crystal	space group	method	remark	energy of mixing from Ti3AlN and Ti3InN in the Pm-3m structure [meV/atom]
ordered Ti3Al0.25In0.75N	Im-3m	optB88-vdW	doubtful: it includes the strain energy of another functional's geometry	1.891